{"compound": "Ga6SnO10F2", "space_group": "Cm", "method": "rev-vdW-DF2", "ΔE_f [eV/atom]": -2.02}
{"compound": "RhIrP", "space_group": "P4/nmm", "method": "r²SCAN", "ΔE_f [eV/atom]": -0.66}
{"compound": "CdAl2SiP4", "space_group": "Pmn21", "method": "r²SCAN", "ΔE_f [eV/atom]": -0.52}
{"compound": "ThZnAsN", "space_group": "P4/nmm", "method": "r²SCAN", "ΔE_f [eV/atom]": -1.32}
{"compound": "Ca2NF", "space_group": "Pnma", "method": "revTPSS", "ΔE_f [eV/atom]": -2.03}
{"compound": "GdGe26Si26Bi", "space_group": "R3m", "method": "HSEsol", "ΔE_f [eV/atom]": 0.05}
{"compound": "Hf3GaB3Sb2", "space_group": "P321", "method": "GGA-PBEsol", "ΔE_f [eV/atom]": -0.64}
{"compound": "Ca2Nd2Mn2O9", "space_group": "P321", "method": "HSE06", "ΔE_f [eV/atom]": -2.67}
{"compound": "SrCu2SiSe4", "space_group": "I222", "method": "r2SCANh", "ΔE_f [eV/atom]": -0.90}
{"compound": "Ta5MoTe4", "space_group": "Cmmm", "method": "LDA", "ΔE_f [eV/atom]": -0.23}
{"compound": "PbBi25MnThTe7Se11S3", "space_group": "P1", "method": "r2SCAN+rVV10", "ΔE_f [eV/atom]": -0.38}
{"compound": "Ni2Te", "space_group": "P4/nmm", "method": "r²SCAN", "ΔE_f [eV/atom]": -0.02}